First-principles data

calcite-type InBO3 (R-3c) was studied in HSE06@PBE, where its calculated largest gap near E_F equals 4.624 eV and its calculated HOMO-LUMO gap equals 4.624 eV. In the lab, it shows a band gap of 5.3 eV (calcite type, powder).

Within PW91, Sb incorporated on the Se sublattice (SbSe) in HgMgSeTe (R3m) (site fraction 1/7) is found to have a calculated largest gap near E_F of 0.539 eV and a calculated HOMO-LUMO gap of 0.000 eV.